First-principles data

formula; symmetry; functional; remark; mixing enthalpy (reference states: Li and Ag, both in space group Fm-3m) [meV per atom]
Li3Ag; Pm-3m, #221; r2SCAN+D4; doubtful: the cell and its end members may not have kept one structure; -72.49